First-principles data

compound & symmetry & case & method & Bader charge of Hf (one atom 3.2 Å from the defect's centre) [e] & Bader charge of O (mean over 2 atoms 3.2 Å from the defect's centre) [e] & Bader charge of O (one atom 3.7 Å from the defect's centre) [e] & Bader charge of O (one atom 3.8 Å from the defect's centre) [e] & Bader charge of Hf (one atom 4.2 Å from the defect's centre) [e] & Bader charge of Hf (one atom 4.4 Å from the defect's centre) [e] \\
\hline
monoclinic hafnium dioxide & P2₁/c, #14 & Sn-on-Hf substitution complexed with a Sn-on-Hf substitution (Sn_Hf–Sn_Hf), net charge 0 e & DFT-r2SCAN & 2.65 & -1.32 & -1.33 & -1.34 & 2.65 & 2.65 \\